TaTiN2 (P-6m2); LDA; magnetization M 0.00 μB/atom